First-principles data

According to r²SCAN, GaGeBr in Cmcm has a crystal density of 4.44 g/cm³, an energy above the lowest-energy combination of other phases of -16 meV per atom and an E_coh per atom of 3.13 eV/atom.
According to r²SCAN, MgZr3N4 in No. 139 has a B0 of 240 GPa.
At the r²SCAN level, CaAuP in P63/mmc shows a crystal density of 7.15 g/cm³, an energy above the lowest-energy combination of other phases of -86 meV per atom, an E_coh per atom of 3.97 eV/atom and a D(EF) of 0.05 per eV per atom.
According to derived from AMSET without the carriers' screening of phonons (r2SCAN's bands fitted to HSE06's, with spin-orbit coupling), and from the phonons' Boltzmann equation (r2SCAN), Cu2InAlSe2S2 in C2 has a peak n-type ZT at 900 K with the lattice thermal conductivity scaled from 300 K of 0.362.
At the r2SCAN+rVV10 level, K5ThF9 in No. 36 shows a shear modulus μ of 17 GPa and a Young's modulus of 44 GPa.
According to r2SCAN+rVV10, a (310)-oriented ordered In0.75Al0.25Sb surface in No. 215 (remark: perhaps lowered by a distortion) has a surface energy γ of 0.50 J m⁻².
According to r²SCAN, Li4OsH6 in No. 167 has a ΔHf of -0.48 eV/atom.
At the r2SCAN, averaged at 300 K, over all directions level, LuRhO3 in Pnma shows an average hole effective mass of 3.18 m_0.
According to DD-RSH-CAM, Ca2Ti3O8 in No. 12 has a theoretical band gap of 5.85 eV.
At the r²SCAN level, Ho2CdH2 in No. 139 shows a volume per atom of 16.8 Å3/atom.
At the r²SCAN level, CsLa2CuSe4 in No. 63 shows a shear modulus μ of 22 GPa and a Young's modulus of 57 GPa.
According to r2SCAN+U, MgNi4O8 in No. 166 has a r2SCAN+U BTE phonon MFP at 50% thermal conductivity accumulation at 300 K of 76.6 nm, a four-phonon contribution to the total scattering rate of heat-carrying phonons at 300 K (BTE, r2SCAN+U) of 2.8 % and a Δκ_lat/κ_lat on full isotopic enrichment of every element (r2SCAN+U, 300 K) of 4.0 %.
According to HSE, chalcopyrite cadmium germanium diarsenide has a ΔHf of -0.14 eV/atom. Experimentally, CdGeAs2 (I-42d) has a formation enthalpy of -64.8 kJ/mol.
According to DD-r2SCANH with spin-orbit coupling, Na2ZrS3 in No. 12 has an excess of the smallest direct bandgap over the fundamental bandgap at the DD-r2SCANH level of 0.17 eV.
According to r²SCAN, Tb2Rh4Ga3 in No. 64 has a volume per atom of 17.0 Å3/atom.
According to derived from AMSET without the carriers' screening of phonons (r2SCAN's bands fitted to HSE06's, with spin-orbit coupling), and from the phonons' Boltzmann equation (r2SCAN), In4Sb2Se9 in No. 165 has a peak n-type ZT at 300 K with the calculated lattice thermal conductivity of 0.108.